* trigonal PbHfN2 in P3m1, trigonal: PET-MAD-S 1.6+D3(BJ) (machine-learned potential) (remark: doubtful: the cell is unstable against strain in DFT) elastic constant C11 164.4 GPa, elastic constant C12 80.36 GPa, elastic constant C13 10.35 GPa, elastic constant C33 48.09 GPa, elastic constant C44 -5.72 GPa
* MgSn3O4 in P4mm: rev-vdW-DF2 (remark: doubtful: the cell is unstable against strain in DFT) elastic constant C11 100.8 GPa, elastic constant C12 75.84 GPa, elastic constant C13 10.80 GPa, elastic constant C33 18.81 GPa, elastic constant C44 -7.19 GPa
* rhombohedral In5Al2N5Sb2 in R3m, rhombohedral: PET-OMat-S (machine-learned potential) elastic constant C11 107.7 GPa, elastic constant C12 53.06 GPa, elastic constant C13 28.60 GPa, elastic constant C33 73.09 GPa, elastic constant C44 -15.41 GPa
* Chevrel-phase Mo6CoSe8: MACE-MPA-0 (machine-learned potential) elastic constant C11 57.90 GPa, elastic constant C12 21.00 GPa, elastic constant C13 34.33 GPa, elastic constant C33 124.6 GPa, elastic constant C44 29.65 GPa